Computed values

The reaction SiHCl3(g) → SiHCl2* + Cl* (dissociative adsorption; the two halves go to the two atoms of one dimer) at whichever two nearby dimer atoms give the lowest path (bare Si and bare Si) on clean Si(001)-2×1 at an in-plane strain of +3.0% (in-plane supercell area 2.51 nm²) was studied in rev-vdW-DF2//r²SCAN+rVV10 (remark: r2SCAN+rVV10 missed its lab check on barriers; a barrierless path may exist), where its barrier height referenced to the adsorbed state equals 0.13 eV, its saddle-point energy relative to the separated reactants equals -0.25 eV, its reverse reaction barrier equals 2.08 eV and its max(Ej − Ei) over all states i and later states j of the reaction path equals 0.13 eV.